Computed values

* C14 Laves phase Fe2Ti (P6_3/mmc), +3.6% uniaxial strain along [0001]: PBE (remark: doubtful) ⟨ε⊥⟩ -0.856 %
* In2GaN2As (P3m1), +1% uniaxial strain along [0001]: PBE ⟨ε⊥⟩ -0.258 %